Calculated properties

[r2SCAN] AuSbF6 (R-3, #148): formation energy = -1.95 eV/atom
[PBEsol] TiMo (Cmmm, #65): formation energy = -0.09 eV/atom
[r2SCAN] Ba2TbWO6 (Fm-3m): formation energy = -3.12 eV/atom
[r2SCAN] In2AlN3 (P63mc): formation energy = -0.50 eV/atom
[r2SCAN+rVV10] Ga5As3Te3 (Cm): formation energy = -0.39 eV/atom
[r2SCAN] Fe7Ga (I4/mmm, #139): formation energy = -0.06 eV/atom
[r2SCAN] K2ZnSnTe4 (I-42m, #121): formation energy = -0.78 eV/atom
[r2SCAN+rVV10] β-zirconium(IV) molybdate: formation energy = -2.57 eV/atom